| formula | symmetry | functional | remark | mixing enthalpy with respect to P-4 Cu3Sc3SiSe8 and P-4 Cu3Al3SiSe8 [meV per atom] |
|---|---|---|---|---|
| Al2Cu3ScSe8Si | P-4 | AM05 | doubtful: it includes the strain energy of another functional's geometry | 5.184 |